Simulation summary

When the aqueous oxidation of the Si-P bond of SiH2(OH)-PH2 (a cluster model of phosphorus-doped silicon) by ClO⁻ (reactants plus 3 explicit H2O, etchant conc. 1 M, multistep oxidative route) is calculated with ωB97M-V/C-PCM//B3LYP-D4 (remark: this method missed its lab check), the relative Gibbs energy of the pre-reactive complex (25 °C, separated reactants as zero) is 14.9 kJ mol⁻¹, the G(TS1) − G(separated reactants) for Si–O formation at 25 °C is 32.4 kJ mol⁻¹, the ΔG(INT) vs. separated reactants (adduct, 25 °C) is 19.2 kJ mol⁻¹, the ΔG(TS2) relative to separated reactants at 25 °C, P–O forms, Si–P breaks and O–Cl breaks is 41.9 kJ mol⁻¹ and the Gibbs free energy change from the separated reactants to the product complex at 25 °C is -395.0 kJ mol⁻¹.